First-principles data

TaNbAsP [#8] by r2SCAN meta-GGA → min. Ta–1NN distance 2.548 Å, distance from Ta to its farthest first-shell neighbor 2.623 Å